Simulation summary

Within optB86b-vdW, a neutral O vacancy (next to 4 Cd and 2 Mg) in MgCdO$_{2}$ in Pmmn (32-atom cell, from the pure elements) (remark: doubtful: it includes the strain energy of another functional's geometry) is found to have a formation energy of 3.72 eV.
A neutral Hg vacancy (site 2 of 3) in Hg$_{3}$Zn$_{2}$Se$_{5}$ in Cm (30-atom cell, from the pure elements) was studied in r2SCAN (remark: doubtful), where its formation energy equals 2.09 eV.
Within OFR2, a neutral native Co interstitial in FeCoNi$_{4}$S$_{8}$ in I-4m2 (28-atom cell, from the pure elements) (remark: doubtful: it includes the strain energy of another functional's geometry) is found to have a formation energy of 0.22 eV.
Within HSE06, the Sc-Pd-Zn-Ga compound Sc₄PdZnGa₂ in R-3m, No. 166 is found to have a calculated band gap of 0.00 eV.
A slab cut parallel to the (110) plane of NiAlP (about 12 Å thick (on the ordered crystal's own axes), with Ga for the outermost Al) was studied in SOGGA, where its work function equals 4.58 eV.
Within r2SCAN, Ni substituting for In in CuInTe2 in I-42d (1 in 8) is found to have a lattice constant a of 6.179 Å, a lattice constant c of 12.35 Å, a mean distance from the doped site to its 4 nearest neighbours of 2.547 Å and a change in volume per atom of -2.829 %.
A neutral Cu interstitial in CuMn2Ge2 in Pmma (30-atom cell) was studied in r2SCAN, where its density of states within about 0.4 eV of the Fermi level equals 0.421 states/eV per atom, its spin polarisation near the Fermi level equals -6.56 %, its net spin moment of the cell equals 31.16 μB and its largest spin moment on one atom equals 3.213 μB.
A (1 1 0)-oriented surface of Fr$_{3}$Bi in Fm-3m (13.3 Å film) was studied in PBEsol, where its surface energy equals 0.13 J/m2.
Within WC, substitutional Ir on the Ta site in Ba$_{2}$AlTaO$_{6}$ (barium aluminum tantalate) in Fm-3m (1 in 4) is found to have a net spin moment of the cell of 2 μB and a largest spin moment on one atom of 1.002 μB.
Within r2SCAN+D3(BJ), a free-standing 2D crystal of TiSn$_{2}$S$_{2}$Se$_{4}$ in C2/m (1 layer) is found to have an electron affinity of 5.73 eV.
Substitutional Si on the Sb site in PdNiSb in F-43m (1 in 8) was studied in TPSS, where its density of states within about 0.4 eV of the Fermi level equals 0.665 states/eV per atom.
A neutral interstitial O atom in MgCdSSe in Cm (36-atom cell) was studied in LAK, where its calculated widest gap near the Fermi level equals 2.499 eV and its calculated gap between filled and empty levels equals 2.499 eV.